Simulation summary

r2SCAN+rVV10 predicts that the (100) surface of LaSbSe in P4/nmm has a surface energy of 0.82 J/m2.
r2SCAN+rVV10 predicts that LiNiAl2 in Fm-3m has a net magnetic moment of 0.00 μB/atom.